compound; space group; case; method; remark; result
HfTi4Se8Te2; P-3m1; -; rVV10; -; density of electronic states g(E) within roughly 0.4 eV on either side of the Fermi level 0.472 states/eV per atom
MgZr6Bi2; P31m; neutral Bi vacancy, 27 atoms/cell; TM; -; density of electronic states g(E) within roughly 0.4 eV on either side of the Fermi level 0.985 states/eV per atom
hexagonal Pd2Si; -; Re-for-Si substitution (site 2 of 2), 11.1% Re doping; mBEEF; -; density of electronic states g(E) within roughly 0.4 eV on either side of the Fermi level 0.315 states/eV per atom
Mn2Ni3Ge; R-3m; neutral O interstitial, 24 atoms/cell; HSE; -; "density of electronic states g(E) within roughly 0.4 eV on either side of the Fermi level 0.341 states/eV per atom; electron spin polarization in an energy window around E_F -22.23 %; total spin magnetic moment of the cell 38.81 Bohr magnetons; largest atomic spin magnetic moment 4.245 Bohr magnetons"
Ag7Al; P-1; neutral N interstitial, 24 atoms/cell; mBEEF; -; density of electronic states g(E) within roughly 0.4 eV on either side of the Fermi level 0.258 states/eV per atom
TiNi2Si2; I4/mmm; neutral Ti antisite on the Si site, 25 atoms/cell; r²SCAN; -; density of electronic states g(E) within roughly 0.4 eV on either side of the Fermi level 0.652 states/eV per atom
Ca2Pd2Si; Fdd2; neutral Si antisite on the Pd site, 30 atoms/cell; r²SCAN+SOC; -; density of electronic states g(E) within roughly 0.4 eV on either side of the Fermi level 0.354 states/eV per atom
Ru2Pt5AgAl7; Cm; -; r²SCAN+SOC; -; density of electronic states g(E) within roughly 0.4 eV on either side of the Fermi level 0.500 states/eV per atom
Cu3AsS4; P-43m; Ni substituting for Cu, 1 in 12; r²SCAN; -; density of electronic states g(E) within roughly 0.4 eV on either side of the Fermi level 0.392 states/eV per atom
Ba2CuO3; Immm; Bi-for-Cu substitution, 20% Bi doping; r²SCAN; doubtful: the cells may differ in a second way, such as a distortion that only some of them made, so their differences needn't come from the stated change; density of electronic states g(E) within roughly 0.4 eV on either side of the Fermi level 0.186 states/eV per atom
VSnS2Se2; Pm; Bi substituting for Sn (next to 1 S and 5 Se), 12.5% Bi; BEEF-vdW; doubtful: the cells may differ in a second way, such as a distortion that only some of them made, so their differences needn't come from the stated change; "density of electronic states g(E) within roughly 0.4 eV on either side of the Fermi level 0.485 states/eV per atom; electron spin polarization in an energy window around E_F 43.56 %; total spin magnetic moment of the cell 5.829 Bohr magnetons; largest atomic spin magnetic moment 1.296 Bohr magnetons"
ZrPd5Ag2; I4/mmm; neutral H interstitial, 32 atoms/cell; GGA-PBEsol; -; density of electronic states g(E) within roughly 0.4 eV on either side of the Fermi level 0.353 states/eV per atom